Computed values

When a (011)-oriented CsSbSe2 surface (space group P21/c) is calculated with r2SCAN+rVV10, the surface energy γ is 0.2 J m⁻².

We ran AMSET (on r2SCAN's bands) on BiPbO2Cl (space group Cmcm) and found that its electron mobility in the photodiode is 31.8 cm2/V·s and its μh (photodiode) is 3.2 cm2/V·s.

When Sc6CN2 (space group C2/m) is calculated with r²SCAN, the λ⟨ω²⟩ (r2SCAN, with any SOC correction) is 372 meV² and the electron-phonon-coupling-weighted log-average phonon energy is 33.3 meV.

We ran Meep, on r2SCAN on pilsenite (Bi4Te3) (space group R-3m) (gap: HSE06, wavelength: 193, period: 100, width: 30, height: 150) and found that its extinction ratio of the wire grid at 193 nm is 11.8 dB and its WGP transmittance at 193 nm is 25 %.

When NiGd2BaO5 (space group Immm) is calculated with r2SCAN+U, the elastic shear modulus is 70 GPa and the tensile modulus is 181 GPa.

We ran PBEsol, from the optical spectrum on La3Au2N (space group Cmcm) (wavelength: 633, thickness: 10) and found that its plasma frequency of the Drude term is 2.63 eV.

We ran r2SCAN+rVV10 on a (20-1)-oriented Sc3BiS6 surface (space group P21/m) and found that its E_vac − E_VBM is 5.4 eV.

We ran HSE06 on pyrochlore yttrium pyrogermanate (space group Fd-3m) and found that its calculated minimum direct band gap is 5.31 eV and its calculated band-gap energy (incl. SOC) is 5.19 eV.

We ran r2SCAN+rVV10 on PtPdSrAs2 (space group P21/c) and found that its bulk modulus B is 104 GPa.

When FeScB4 (space group Pbam) is calculated with r²SCAN, the formation energy per atom is -0.6 eV per atom.

When In4Au3La (space group P4/mmm) (wavelength: 300, thickness: 10) is calculated with PBEsol, from the optical spectrum, the plasma frequency of the Drude term is 5.35 eV.

We ran HSE06 on dysprosium oxytelluride (space group I4/mmm) and found that its electronic contribution to the dielectric constant is 6.18, its frequency of the lowest Γ-point optical mode is 61 cm⁻¹ and its highest Γ-point phonon frequency including LO–TO splitting is 563 cm⁻¹.

We ran r2SCAN+rVV10 on ScTlSe2 (space group R-3m) and found that its elastic shear modulus is 30 GPa and its tensile modulus is 75 GPa.

We ran r²SCAN on a (110)-oriented HgBa surface (space group Pm-3m) and found that its surface energy γ is 0.5 J m⁻².

When a (110)-oriented ordered MgSe0.8S0.2 surface (space group Cmc21) is calculated with r²SCAN, the surface energy γ is 0.5 J m⁻².

We ran r²SCAN on LiTi2S4 (space group C2/m) and found that its minimum over directions of the phonon-limited resistivity ρ at room temperature (r2SCAN, with SOC correction if any) is 49.98 μΩ·cm.